DFT results

When the reaction HfCp(NMe2)3 → Hf(C5H5)(NMe2)2* + NMe2* (opening one of the surface's Si-O bonds; HfCp(NMe2)3 = (cyclopentadienyl)tris(dimethylamido)hafnium) on dried non-crystalline SiO2 featuring exposed, strained Si sites and free OH groups at an areal density of 1.4 nm⁻² (simulation cell cross-section 1.45 nm²) is calculated with HSE06-D3(BJ)//r2SCAN+rVV10 (remark: r2SCAN+rVV10 missed its lab check on barriers; a lower path may exist; an unconfirmed saddle; one patch of a glass that a learned potential made; the slab has a lower form), the transition-state energy (relative to the separated reactants) is -2.37 eV.